{"compound": "Mg2CdZnSe4", "space_group": "P3m1", "system": "Sb substituting for Cd, 1 in 4", "method": "LDA", "remark": "doubtful: the moment doesn't fit the electron count, so bands are partly filled on this k-mesh", "net spin moment of the cell [μB]": 0.653, "largest spin moment on one atom [μB]": 0.456}